First-principles data

## AgCuSnTe3 (P21/m)
r2SCAN+rVV10 results
E_form: -0.08 eV atom⁻¹

## dimorphite (tetraarsenic trisulfide), (201) facet
r2SCAN+rVV10 results
surface energy per unit area: 0.17 J m-2

## Pd5Sn (Cmme)
r²SCAN results
E_form: -0.35 eV atom⁻¹

## aluminium sulfide (R-3c)
r2SCAN+rVV10 results
E_form: -1.24 eV atom⁻¹
observed: Al2S3 (P61): formation enthalpy = -724 kJ/mol (single crystal, 298 K)

## Cu5Au4 (I4/mmm)
r²SCAN results
volumetric mass density: 14.30 g cm⁻³
energy above the convex hull of competing phases: 9 meV per atom
cohesive energy: 3.73 eV atom⁻¹
D(EF): 0.26 per eV per atom

## AsIn5P4 (I-4)
HSE results
calculated bandgap: 1.21 eV

## Mo3Se4 (P63/m), (10-10) facet, slab: large
the study of adsorption in BEEF-vdW (on RPBE's structures) results
σ_BEEF-vdW(ΔE_ads(O)): 0.17 eV

## Hf5K4O12 (P-3m1)
r²SCAN results
shear modulus G: 66 GPa
modulus of elasticity: 171 GPa